ScAsO₃ (R3m) | r²SCAN+D3(BJ)-ATM | atomic volume 14.4 A^3/atom
In₂Al₄P₃Sb₃ (P3m1), -2% biaxial strain in the (11-20) plane | HSE | atomic volume 25.7 A^3/atom
In₂Ge₂S₇ (C2/m) | HISS (remark: doubtful: it relaxed to a cell whose proportions differ from the given one's by over 8%) | atomic volume 24.0 A^3/atom
ZrSc (Pmma), 1 + 1 superlattice | TPSS | atomic volume 23.2 A^3/atom